Computed values

PET-MAD-S 1.6 (machine-learned potential) predicts that SrMgZn2Ge2 (P-3m1) has a C44 of 27.24 GPa, a Poisson's ratio (Hill) of 0.265, a longitudinal wave velocity of the polycrystalline aggregate of 4.154 km/s, an isotropic aggregate VS of 2.349 km/s and a Debye temperature derived from elastic moduli of 283.1 K.
SevenNet-0 (machine-learned potential) gives Sn3Ge2Pb (I-4m2) a C44 of 7.31 GPa, a Poisson's ratio (Hill) of 0.404, a longitudinal wave velocity of the polycrystalline aggregate of 2.828 km/s, an isotropic aggregate VS of 1.137 km/s and a Debye temperature derived from elastic moduli of 118.7 K.
PET-OMat-S (machine-learned potential) gives PtLaGe3 (I4mm) a C44 of 33.70 GPa, a Poisson's ratio (Hill) of 0.321, a longitudinal wave velocity of the polycrystalline aggregate of 3.974 km/s, an isotropic aggregate VS of 2.042 km/s and a Debye temperature derived from elastic moduli of 248.3 K.
PET-OMAD-S (machine-learned potential) predicts that W4Ag (I4/m) has a C44 of 121.3 GPa, a Poisson's ratio (Hill) of 0.357, a longitudinal wave velocity of the polycrystalline aggregate of 4.544 km/s, an isotropic aggregate VS of 2.143 km/s and a Debye temperature derived from elastic moduli of 285.2 K.
MACE-MPA-0 (machine-learned potential) gives VNbP (P-62m) a C44 of 150.0 GPa, a Poisson's ratio (Hill) of 0.295, a longitudinal wave velocity of the polycrystalline aggregate of 7.705 km/s, an isotropic aggregate VS of 4.156 km/s and a Debye temperature derived from elastic moduli of 575.3 K.
SevenNet-0 (machine-learned potential) predicts that MgPd2Zn (P4/mmm) (remark: doubtful: it relaxed to a cell whose proportions differ from the given one's by over 8%) has a C44 of 43.03 GPa, a Poisson's ratio (Hill) of 0.414, a longitudinal wave velocity of the polycrystalline aggregate of 4.247 km/s, an isotropic aggregate VS of 1.628 km/s and a Debye temperature derived from elastic moduli of 221.2 K.
DFT (PBEsol) predicts that FeRb2Br4 (I4/mmm) (remark: not the ground state) has a C44 of -20.09 GPa and a maximum local spin moment of 3.511 μ_B.
PET-MAD-S 1.6 (machine-learned potential) predicts that Ag3YGe (P4mm) has a C44 of 34.13 GPa and a Poisson's ratio (Hill) of 0.319.
PET-OMat-S (machine-learned potential) predicts that Mo4VNb3 (P4/mmm) has a C44 of 32.25 GPa, a Poisson's ratio (Hill) of 0.389, a longitudinal wave velocity of the polycrystalline aggregate of 5.560 km/s, an isotropic aggregate VS of 2.370 km/s and a Debye temperature derived from elastic moduli of 314.3 K.
MACE-MPA-0 (machine-learned potential) gives ordered Mg0.5Hg0.5O (R-3m) a C44 of 8.02 GPa and a Poisson's ratio (Hill) of 0.347.
PET-MAD-S 1.6 (machine-learned potential) gives In2WTi3 (P4/mmm) a C44 of 62.41 GPa, a Poisson's ratio (Hill) of 0.310, a longitudinal wave velocity of the polycrystalline aggregate of 4.433 km/s, an isotropic aggregate VS of 2.326 km/s and a Debye temperature derived from elastic moduli of 295.3 K.
GAM gives Ca2SrNSb (P4/mmm) a C44 of 38.40 GPa, a Poisson's ratio (Hill) of 0.165, a longitudinal wave velocity of the polycrystalline aggregate of 5.023 km/s, an isotropic aggregate VS of 3.181 km/s and a Debye temperature derived from elastic moduli of 352.3 K.